Formula, Space group, System, Method, Remark, Result
tetragonal IrO2, #136, "vacancy-mediated migration of zirconium, on the Ir sublattice, in a pair with one Ir vacancy", r²SCAN, a structure wasn't relaxed in its final electronic state, Bader charge on Zr at the saddle point 2.70 e; transition-state zirconium magnetic moment 0 Bohr magnetons; transition-state relaxation volume 9.4 Å3; shortest Zr–O separation in the transition-state geometry 2.03 Å
amorphous Ru50Zr50 with one added Zr atom, -, "atom relaxed after insertion at the largest voids, unweighted mean over sites", r²SCAN, a learned potential made the glass, Bader charge of Zr at rest 1.16 e; volume of the Bader basin of Zr at its resting site 15.7 Å3; magnetic moment of Zr at rest (not at a saddle point) 0 Bohr magnetons; equilibrium distance between Zr and the closest atom 2.58 Å
orthorhombic Hf0.5Zr0.5O2 between TiN(111) electrodes with 5.6 more O per nm², -, Zr atom (bonded to 7 O at 2.12 to 2.57 Å; 2.0 Å from the defect's centre; 5.2 Å into the orthorhombic Hf0.5Zr0.5O2 from the electrode's outer plane that the polarization points towards) at an O vacancy (3.9 Å into the orthorhombic Hf0.5Zr0.5O2 from the electrode's outer plane that the polarization points towards) in a stack, r²SCAN, one small model of the interface; the oxide has a head-to-head domain wall, q_Bader(Zr) in the ground state 2.21 e